Calculated properties

compound	system	theory	remark	surface deformation energy [eV]	deformation energy of the adsorbate [eV]	interaction energy between the distorted adsorbate and distorted surface [eV]	non-local dispersion part of the adsorption energy [eV]
(2,4-dimethylpentadienyl)(ethylcyclopentadienyl)ruthenium adsorbed on amorphous SiO2 with 4.1 F per nm²	coverage 0.69 × 10¹⁴ cm⁻², molecular state	r2SCAN+rVV10	one small patch, and a learned potential made the glass; the surface is metastable, as it has a lower form	0.04	0.03	-0.80	-0.61
Sn(OtBu)4 adsorbed on hydroxylated α-Al2O3(0001), with 15.3 bridging OH per nm²	coverage 0.73 per nm², intact	r2SCAN+rVV10	-	0.01	0.10	-1.03	-0.75
HNEt2 adsorbed on Si(100)-(2×1), with one H on each dimer atom	coverage 0.85 × 10¹⁴ cm⁻², molecular state	r2SCAN+rVV10	-	0.01	0.00	-0.36	-0.27